Task: estimate the r²SCAN result for the V_O–H_i complex in monoclinic ZrO2 in P21/c, monoclinic (charge state +1, at the O site coordinated by 3 Zr at 2.05–2.16 Å) (remark: such values missed their lab check, which had only other elements; the H fills the vacancy).
Answer: ΔE_B(Zr 3d) w.r.t. perfect bulk (initial-state approx., 1 atom, 2.1 Å from defect center) 0.26 eV, Zr 3d binding energy shift from the defect-free crystal in the initial-state approximation, for one atom 2.2 Å from the defect centre (lower value of 2 site types at this distance) 0.21 eV, Zr 3d BE shift vs. defect-free bulk in the initial-state approximation (single atom 2.2 Å from the defect centre, higher-valued of 2 environments at this distance) 0.39 eV and ΔE_B(Zr 3d) w.r.t. perfect bulk (initial-state approx., 1 atom, 3.6 Å from defect center) 0.16 eV

Task: estimate the r²SCAN result for interstitial O next to interstitial O in HfZrO4 in Pc (polar orthorhombic phase, Hf and Zr in alternate (001) planes, charge 0, on the O site with 2 Zr at 2.04 to 2.16 Å and 1 Hf at 2.13 Å) (remark: such values missed their lab check, which had only other elements).
Answer: ΔE_B(Zr 3d) w.r.t. perfect bulk (initial-state approx., 1 atom, 1.6 Å from defect center) -0.13 eV, ΔE_B(Zr 3d) w.r.t. perfect bulk (initial-state approx., 1 atom, 2.7 Å from defect center) -0.01 eV and ΔE_B(Zr 3d) w.r.t. perfect bulk (initial-state approx., 1 atom, 3.5 Å from defect center) -0.07 eV